Simulation summary

| Crystal | Symmetry | Case | Method | Formation energy change ΔE$_{form}$ of the defect in charge state 0 for a -1.5% hydrostatic change in cell volume [meV] | Formation energy change ΔE$_{form}$ of the defect in charge state 0 for a +1.5% hydrostatic change in cell volume [meV] | Change in defect formation energy at -2% biaxial strain in the (001) plane, most favorable orientation, charge state 0 [meV] | Change in defect formation energy at +2% biaxial strain in the (001) plane, most favorable orientation, charge state 0 [meV] | Formation energy at -1% strain under [110] uniaxial stress relative to the unstrained crystal, charge state 0, energetically most favourable orientation [meV] | Formation energy at +1% strain under [110] uniaxial stress relative to the unstrained crystal, charge state 0, energetically most favourable orientation [meV] |
|---|---|---|---|---|---|---|---|---|---|
| diamond-cubic Ge | Fd-3m | C on Ge's site next to interstitial O, in its lowest form at each charge | hybrid DFT (HSE06) | -105 | 100 | -214 | 134 | -86 | -5 |